Crystal, Space group, System, Theory, Remark, Result
amorphous 2:3:1 indium-gallium-zinc oxide, -, metal with a share of the trapped electrons at an O vacancy (charge 0), HSE06 ΔSCF on r2SCAN geometries, not checked against measurements; a learned potential made the glass; some sites include a lasting rearrangement of the glass, "ΔEB(Ga 2p) relative to the Ga average in the defect-free film (mean of 32 sites where the atom is Ga) -0.38 eV; lowest Ga 2p chemical shift from the mean gallium binding energy in the defect-free film (32 sites where the atom is gallium) -1.08 eV; Ga 2p core-level binding energy shift relative to the Ga average in the defect-free film (maximum over 32 sites where the atom is Ga) 0.09 eV; 1σ width of the Ga 2p core-level shift (CLS) distribution for the 32 sites where that species is Ga 0.30 eV; site-averaged Ga 2p CLS in 3-fold oxygen coordination (29 sites, site BE minus mean Ga BE in the defect-free film) -0.37 eV; site-averaged Ga 2p CLS in 4-fold oxygen coordination (3 sites, site BE minus mean Ga BE in the defect-free film) -0.49 eV"
zinc-blende gallium arsenide, -, "Cd atom occupying a Ga lattice site (Cd_{Ga}), charge -1, atom: Ga with 4 As at 2.41 to 2.47 Å, 4.0 Å from the defect", HSE06 ΔSCF on r2SCAN geometries, "such values missed their lab check, which had only other elements; one k-point can split like atoms by about 0.3 eV", Ga 2p core-level shift (CLS) referenced to the ideal bulk crystal -0.28 eV
a-InGaO (In:Ga = 1:2), -, "Ga atom (neighbours O at 1.75, 1.79 and 1.82 Å; nearest metal Ga at 2.84 Å; 2.15 Å from the defect) at an O vacancy (charge +2; the missing O was bonded to 2 Ga; nearest metals Ga at 2.2 Å, Ga at 2.7 Å, Ga at 2.9 Å, In at 3.4 Å and In at 3.5 Å)", LAK ΔSCF on r2SCAN geometries, "not checked against measurements; a learned potential made the glass; without the cell's charged background, about 0.2 eV higher per unit of positive charge", Ga 2p core-level shift (CLS) from the mean Ga binding energy in the pristine film 1.03 eV
a-GaZnO (Ga:Zn = 1:2), -, "Ga atom (with a share of the trapped electrons; neighbours O at 1.90, 1.91 and 1.94 Å; nearest metal Zn at 2.44 Å; 2.34 Å from the defect) at interstitial H (charge -1; as a hydroxyl; nearest metals Ga at 2.3 Å, Ga at 2.5 Å, Ga at 2.5 Å, Zn at 3.0 Å and Zn at 3.5 Å)", LAK ΔSCF on r2SCAN geometries, "not checked against measurements; a learned potential made the glass; metals trap two of the electrons, and in HSE06 such forms are almost never as stable as charge +1; without the cell's charged background, about 0.2 eV higher per unit of positive charge", Ga 2p core-level shift (CLS) from the mean Ga binding energy in the pristine film -0.82 eV
amorphous In-Ga-Zn oxide (In:Ga:Zn = 3:2:1), -, "Ga atom (neighbours O at 1.82, 1.83 and 1.88 Å; H at 1.67 Å; nearest metal Ga at 2.78 Å; 1.67 Å from the defect) at an O vacancy holding one H (charge -1; as H on metal; the missing O was bonded to 2 In and 2 Ga; nearest metals Ga at 1.7 Å, Ga at 1.9 Å, In at 2.9 Å, In at 3.4 Å and In at 3.4 Å)", HSE06 ΔSCF on r2SCAN geometries, "not checked against measurements; a learned potential made the glass; it may ionize in a larger cell; metals trap two of the electrons, and in HSE06 such forms are almost never as stable as charge +1; includes a lasting rearrangement of the glass; without the cell's charged background, about 0.2 eV higher per unit of positive charge", Ga 2p core-level shift (CLS) from the mean Ga binding energy in the pristine film 0.64 eV
a-GaZnO (Ga:Zn = 5:1), -, "Ga atom (with a share of the trapped electrons; neighbours O at 1.85, 1.98 and 1.98 Å; nearest metal Ga at 2.53 Å; 1.54 Å from the defect) at an O vacancy with one H 2.0 Å away (charge -1; as H on metal; the missing O was bonded to 3 Ga; the metals nearest to the vacant site are Ga at 1.2 Å, Ga at 1.5 Å, Ga at 2.9 Å, Ga at 3.3 Å and Ga at 3.5 Å)", r2SCAN ΔSCF, "not checked against measurements; a learned potential made the glass; metals trap two of the electrons; includes a lasting rearrangement of the glass; without the cell's charged background, about 0.2 eV higher per unit of positive charge", Ga 2p core-level shift (CLS) from the mean Ga binding energy in the pristine film -0.26 eV
a-InGaO (In:Ga = 1:5), -, "Ga atom (with a share of the trapped electrons; neighbours O at 1.95, 1.97 and 2.00 Å; H at 1.77 Å; nearest metal Ga at 2.52 Å; 1.34 Å from the defect) at an O vacancy holding one H (charge -1; as H on metal; the missing O was bonded to 1 In and 2 Ga; nearest metals Ga at 1.3 Å, Ga at 2.0 Å, In at 2.2 Å, Ga at 3.5 Å and Ga at 3.6 Å)", HSE06 ΔSCF on r2SCAN geometries, "not checked against measurements; a learned potential made the glass; metals trap two of the electrons, and in HSE06 such forms are almost never as stable as charge +1; without the cell's charged background, about 0.2 eV higher per unit of positive charge", Ga 2p core-level shift (CLS) from the mean Ga binding energy in the pristine film -0.78 eV
zinc-blende gallium antimonide, F-43m, "Sb on the Ga site (Sb_{Ga}), charge +2, atom: Ga with 4 Sb at 2.64 to 2.68 Å, 4.4 Å from the defect", PBEsol ΔSCF on r2SCAN geometries, "such values missed their lab check, which had only other elements; one k-point can split like atoms by about 0.3 eV", Ga 2p core-level shift (CLS) referenced to the ideal bulk crystal 0.40 eV